First-principles data

Calculations on Rb2MnH5 (space group P4/mmm) with r2SCAN meta-GGA yield a vibrational free energy (50 K) of 106 meV/atom, a vibrational free energy (100 K) of 103 meV/atom, a vibrational free energy (200 K) of 90 meV/atom, a vibrational free energy (298 K) of 71 meV/atom, a vibrational free energy (600 K) of -14 meV/atom and a vibrational free energy (1000 K) of -175 meV/atom.
With r2SCAN meta-GGA, we obtain for half-Heusler NbRhSn a vibrational free energy (50 K) of 32 meV/atom, a vibrational free energy (100 K) of 29 meV/atom, a vibrational free energy (200 K) of 12 meV/atom, a vibrational free energy (298 K) of -16 meV/atom, a vibrational free energy (600 K) of -144 meV/atom and a vibrational free energy (1000 K) of -374 meV/atom.